Simulation summary

formula, space group, method, result
ScTi2Zn3, P4/mmm, DFT-r2SCAN, maximum sphere-projected spin moment 0.69 μB
monoclinic Li3Al2CrO6, C2/m, r²SCAN+U, maximum sphere-projected spin moment 2.42 μB
tetragonal Fe2WAl, P4/mmm, DFT-r2SCAN, maximum sphere-projected spin moment 2.48 μB; energy of the most stable non-altermagnetic spin configuration with respect to the most stable altermagnetic one -122 meV per magnetic atom
hexagonal BaFe2Ga9, P6/mmm, DFT-r2SCAN, maximum sphere-projected spin moment 1.38 μB
triclinic CoS6F2, P-1, r²SCAN+rVV10, maximum sphere-projected spin moment 2.45 μB
Ag3HfF9, Cc, DFT-r2SCAN, maximum sphere-projected spin moment 0.46 μB; splitting between spin-up and spin-down bands averaged over the top 1 eV of filled states 0.014 eV; average spin splitting within 1 eV above the conduction band minimum 0.010 eV; energy of the most stable non-altermagnetic spin configuration with respect to the most stable altermagnetic one 0.3 meV per magnetic atom
quaternary Heusler MnFeCoGa, -, DFT-r2SCAN, maximum sphere-projected spin moment 3.17 μB
tetragonal Hf2FePd9, P4/mmm, DFT-r2SCAN, maximum sphere-projected spin moment 3.66 μB
rhombohedral Y6PuO12, R-3, r²SCAN+U, maximum sphere-projected spin moment 2.14 μB
trigonal CaCrTeO6, P-31c, DFT-r2SCAN, maximum sphere-projected spin moment 1.64 μB
tetragonal Cr2NiRu, I4/mmm, DFT-r2SCAN, maximum sphere-projected spin moment 2.52 μB
orthorhombic V2RhIr, Cmmm, DFT-r2SCAN, maximum sphere-projected spin moment 0.74 μB